{"formula": "Hf5Zr3O4", "sg": "Cm", "xc": "PBEsol", "density of states within about 0.4 eV of the Fermi energy [states/eV per atom]": 0.424, "Hill-averaged shear modulus GH [GPa]": 110.5, "Young's modulus (Voigt–Reuss–Hill average) [GPa]": 274.4, "highest phonon frequency at q = 0 for the cell used in the calculation [cm-1]": 456.6, "ΔH_mix relative to Zr2O (Pnnm) and Hf2O (Pnnm) [meV atom⁻¹]": 1.866, "ν (Hill average)": 0.242}
{"formula": "Zr2TiNb6", "sg": "Fmmm", "xc": "PBEsol", "remark": "doubtful: it relaxed to a cell whose proportions differ from the given one's by over 8%", "density of states within about 0.4 eV of the Fermi energy [states/eV per atom]": 1.439, "highest phonon frequency at q = 0 for the cell used in the calculation [cm-1]": 188.6, "ΔH_mix relative to TiNb2 (I4/mmm) and ZrNb2 (I4/mmm) [meV atom⁻¹]": 12.31}
{"formula": "ZrTiN2", "sg": "C2/m", "xc": "HSE06", "density of states within about 0.4 eV of the Fermi energy [states/eV per atom]": 0.347, "highest phonon frequency at q = 0 for the cell used in the calculation [cm-1]": 630.8}
{"formula": "Sr3YAl8", "sg": "P3m1", "case": "in the unit cell of Ca3YAl8", "xc": "PBEsol", "density of states within about 0.4 eV of the Fermi energy [states/eV per atom]": 0.531}